Calculated properties

film of GaSe(0001) (P63/mmc) on rhombohedral MgAl2Se4(0001) by r2SCAN+rVV10 with HSE06 band edges → valence-band edge of the film above that of the substrate -0.10 eV, conduction-band edge of the film above that of the substrate -0.27 eV
Ba(110) in contact with fluorite-type BaF2(111) by r2SCAN+rVV10 (remark: this method failed a lab check: a work of adhesion's change between two substrates) → work of separation W_sep 0.45 J/m^2, metal–substrate work of adhesion W_a (not exceeding 2σ_metal) 0.45 J/m^2, contact angle (CA) 83 deg